Computed values

DFT-PBEsol gives Cr2Hf2C3 (R3m) (ε_biax = +1% in the (10-10) plane) (remark: doubtful: the average over energy may be far from the value at the Fermi level itself, and can even change the other way) a density of states within about 0.2 eV of the Fermi level of 0.318 states/eV per atom.
optPBE-vdW predicts that Ru4Rh (I4/m) has a volume of 14.0 Å³/atom.
r2SCAN+rVV10 predicts that C8H4N2S2 (P21/c) (pressure: 2 GPa) has a hole mass (harmonic mean over directions) of 1.919 m_e.
HSE06+D3(BJ) gives C11H12FIN4O3 (P1) an electron effective mass of 1.76 m_e.